rev-vdW-DF2//r2SCAN+rVV10 run on clean Ru(0001) surface, reaction HfCp2Cl2 → Hf(C5H5)2Cl* + Cl* (HfCp2Cl2 = dichlorobis(cyclopentadienyl)hafnium) at a full inhibitor layer of (dimethylamino)trimethylsilane (bound by SiMe3(NMe2) → SiC5H14N* + ½ H2; 1.9 per nm²), less one molecule per cell,, 1.57 nm² surface unit cell (remark: not checked against measurements; from a constrained structure, not a true saddle) finished: transition-state energy (relative to the separated reactants) = -0.95 eV, activation barrier (from the adsorbed state) = 0.50 eV, shift of the transition-state energy by the inhibitor (inhibited less uninhibited surface, each at its best site) = 0.78 eV